formula; case; method; remark; infrared intensity I_⊥ (per cell, field perpendicular to the surface plane) [km/mol]
adsorbate-free Mo(110); band of the antisymmetric C-H stretch of CH3 bonded to three Mo (one mode per cell) at the reacting site before the step Me* → CH2* + H* (earlier: Me is adsorbed alone), 1.1 nm² cell; r2SCAN+rVV10; not checked against measurements; 0.0
α-cristobalite SiO₂(101) slab bearing 4.9 single silanols (≡Si-OH) per square nanometer of surface; band of the O-H stretch of hydrogen-bonded OH bonded to Hf (one mode per cell) at the reacting site before the step O-Hf(C5H5)(NMe2)(OH)* + H2O → O-Hf(C5H5)(OH)2* + HNMe2 (earlier: HfCp(NMe2)3 binds at O-H and loses NMe2 as HNMe2, then H2O replaces the grafted group's NMe2 with OH, releasing HNMe2), 1.6 nm² cell; DFT (PBEsol); not checked against measurements; 96